- hydroxylated monoclinic HfO2(-111), with 2.3 terminal OH and 2.3 bridging OH per nm², surface Hf atom (bonded to 6 O, and to S of the adsorbate; 1.8 Å below the adsorbate-free surface's top heavy atom) beside intact adsorbed EtSH, coverage 0.76 per nm²: r²SCAN on r²SCAN+rVV10 geometries Hf Bader charge (ground state) 2.62 e, final-state partial charge on Hf from Bader analysis, including the charge of the core hole 2.73 e